DFT results

- CuGa4PdY2 (space group Amm2): r2SCAN meta-GGA theoretical band gap 0.00 eV